| Compound | Space group | System | Functional | Result |
|---|---|---|---|---|
| LaOs₄B₄ | P4₂/n | (100) surface plane, terminated by half a layer of La, with Os beneath | DFT-r2SCAN | specific surface energy 2.4 J/m² |
| Nb₀.₂₅Mn₀.₇₅Rh | Pm-3m | random mixed crystal | DFT-r2SCAN | ΔH_f -0.5 eV per atom |